DFT results

formula; symmetry; system; theory; Bader effective charge of an individual B atom at a distance of 3.8 Å from the defect center [e]
h-boron nitride; P6_3/mmc, No. 194; Be_B-Al_B, at the measured lattice, charge -1; r²SCAN; 2.22